Formula, Space group, System, Theory, Remark, Formation energy from the elements [eV per atom], measured
CrZrN₂, "P6̄m2, #187", -, WC, not the ground state, -1.26, -
Bi₂Na₂Se₃S, "Imm2, #44", -, DFT-LDA, -, -0.72, -
AlBiO₃, "I4/mcm, #140", -, SCAN, -, -2.27, -
Hf₄S₅SeTe₂, "P3m1, #156", -, rev-vdW-DF2, -, -1.26, -
CuNiRu₂, "R3̄m, #166", -, DFT-LDA, doubtful: it includes the strain energy of another functional's geometry, 0.25, -
SnHf₂Se₆, "Immm, #71", -, DFT (PBEsol), doubtful: it includes the strain energy of another functional's geometry, -0.72, -
PtBi₂Ni₃O₈, "P1̄, #2", -, PBE+U, -, -1.22, -
alpha-Ti₃C₂Si, -, -, r2SCAN meta-GGA, -, -0.97, -
Cd2InGaO5, P63/mmc, -, SevenNet-l3i5 (machine-learned potential), -, -1.37, -
ordered CdSe₀.₅S₀.₅, "P6₃mc, #186", -, SevenNet-0 (machine-learned potential), -, -0.63, -
cubic perovskite SnPbO₃, -, -, DFT (PBEsol), -, -1.43, -
Ni₂Ru₂SiGe, "P3m1, #156", -, PET-OMat-S (machine-learned potential), -, -0.27, -
CuMgPBr, "Pmm2, #25", -, DFT (PBEsol), -, -0.41, -
TiCO4, Cmmm, -, SCAN, doubtful: it includes the strain energy of another functional's geometry, -1.14, -
HfLaKO₄, "P4/nmm, #129", -, revPBE, -, -3.02, -
PdCoMo₂Si₂, "R3̄m, #166", -, r2SCAN meta-GGA, doubtful: it includes the strain energy of another functional's geometry, 0.36, -
Ni₅FeMn₂, "Pmmm, #47", -, PET-OMat-S (machine-learned potential), -, -0.08, -
Ag₂GeS₃, "Cc, #9", -, r2SCAN meta-GGA, -, -0.31, "Ag2GeS3 (Cmc21): formation enthalpy = -198 kJ/mol, or -0.342 eV/atom (298 K, EMF)"
Mg4CdSe5, R3m, -, DFT (PBE), -, -1.13, -
Zr₃Ge₃N₈, "R3, #146", -, SevenNet-l3i5 (machine-learned potential), doubtful: it relaxed to a cell whose proportions differ from the given one's by over 8%, -0.63, -
InCuSiO₄, "I2₁2₁2₁, #24", -, DFT-LDA, doubtful: it relaxed to a cell whose proportions differ from the given one's by over 8%, -2.02, -
TiNbSi₄, "F222, #22", -, DFT (PBEsol), -, -0.66, -
Sn₂CGe, "R3m, #160", -, PBE+SOC, doubtful: it includes the strain energy of another functional's geometry, 0.66, -
TiZrHfN₃, "P3̄m1, #164", P3̄m1 atomic arrangement with 33% mixed pairs, r2SCAN meta-GGA, doubtful: it includes the strain energy of another functional's geometry, -1.96, -